DFT results

Formula; Space group; Case; Functional; Remark; Maximum binding energy among the configurations examined (attraction positive) [eV]
cubic Cu; #225; Ru_Cu + O_i defect complex, supercell, N_sites = 108; PBEsol on rescaled r2SCAN geometries; not checked against measurements; 0.044